At the PBEsol level, a (010)-oriented slab of NiTi (about 10 Å thick, with Pt for the outermost Ni) shows a calculated band gap of 0.0 eV.

According to PBEsol, an In4AlP2As3(100) slab [I-4m2] (4.2 Å film) has an electron affinity of 3.7 eV.

At the LDA level, a 2D form of tungstenite (WS2) [P63/mmc] (2 layers) shows a cleavage energy of 0.3 J/m².

According to PBE, SrPbRu2O6 [I-42m] (remark: doubtful: it includes the strain energy of another functional's geometry) has a formation energy of -1.4 eV per atom.

At the LDA level, Al at the Zn position in ZnSiN2 [P3m1] (1 in 9) (remark: doubtful) shows a substitution energy of -1.9 eV.

According to PBE+D3(BJ), HfSnS2Se2 [Pm] has a mean spacing of the layers of 5.976 Å.

According to PBE+D3(BJ), a 2D form of HfSSe [P3m1] (2 layers) has a cleavage energy of 0.4 J/m².

According to PBE+D3(BJ), W3MoS5Se3 [Cm] has a lattice constant a of 25.36 Å, a lattice constant b of 3.199 Å and a lattice constant c of 5.538 Å.

At the PBEsol level, Hf at the Ti position (next to 2 C and 4 N) in Ti5C2N3 [I4/mmm] (10% Hf) shows a density of states within about 0.4 eV of the Fermi level of 0.325 states/eV per atom.

According to BLYP, a SnSiGe2(10-10) slab [P63mc] (14.3 Å film, hydrogen-capped) has an ionization potential of 4.1 eV.

According to r2SCAN, Y2Ni2Ge [Immm] has a density of states within about 0.2 eV of the Fermi level of 0.668 states/eV per atom.

According to PBE, AlGaO3 [P63/mmc] has a lattice constant a of 3.130 Å, a lattice constant c of 11.92 Å, a density of 4.753 g/cm³, a mean distance to the nearest neighbour of 1.940 Å and a mean distance from Al to its 6 nearest neighbours of 2.029 Å.

At the RPBE level, a 2D form of Pt2TeSSe2 (remark: doubtful) shows an electron affinity of 3.9 eV.

According to PBE, a neutral vacancy on the Ta sublattice in TaW2N3 [P31c] (36-atom cell, from the pure elements) has a formation energy of -0.7 eV.

According to r2SCAN, Fe at the Nb position in BaSrNb2O6 [I4/mmm] (1 in 6) has a density of states within about 0.4 eV of the Fermi level of 0.221 states/eV per atom, a spin polarisation near the Fermi level of -17.16 %, a net spin moment of the cell of 4.111 μB and a largest spin moment on one atom of 3.593 μB.

At the LDA level, the (100) surface of Zr4AgCu [C2/m] (5.7 Å film) shows a work function of 4.1 eV.